compound  space group  system  method  remark  result
H4MnO2Br2  C2/m, monoclinic  neutral manganese self-interstitial (Mn(i)), 36 atoms/cell  DFT (PBEsol)  not the ground state  net spin moment of the cell 25 μB; largest spin moment on one atom 4.189 μB
Ti2NbAl3  Cmmm, orthorhombic  neutral aluminum on the niobium site (Al(Nb)), 36-atom supercell, referenced to the pure elements  hybrid DFT (HSE06)  doubtful: it includes the strain energy of another functional's geometry  defect formation energy 0.23 eV
CdZnO2  I-42d, tetragonal  copper at the zinc position (Cu(Zn)), substituted fraction x = 1/8  r²SCAN+D4  doubtful: the run may have ended in a false, metastable or unconverged electronic or spin state  theoretical gap between filled and empty levels 0.000 eV
MgTiF6  Fm-3m, cubic  bismuth at the magnesium position (Bi(Mg)), substituted fraction x = 1/4  rVV10  -  net spin moment of the cell 1 μB; largest spin moment on one atom 0.298 μB